rhombohedral BiAlO3 (R3c) | PBE | calculated band gap 2.84 eV
KPbCl3 (Pm-3m) | optB88-vdW | elastic constant C44 3.09 GPa | Poisson's ratio (Hill average) 0.343 | longitudinal speed of sound in a polycrystal 3.383 km/s | transverse speed of sound in a polycrystal 1.652 km/s | elastic Debye temperature 166.6 K
ordered Ge2.5Si0.5N4 (R-3m) | PET-OMat-S (machine-learned potential) (remark: without LO-TO splitting) | top optical phonon 809 cm⁻¹
Cd2ZnSeTe2 (Imm2), sheared by +6.75% between the [010] and [001] axes | PET-OMat-S (machine-learned potential) | energy relative to the unstrained cell 9.524 meV/atom | shear stress 1.431 GPa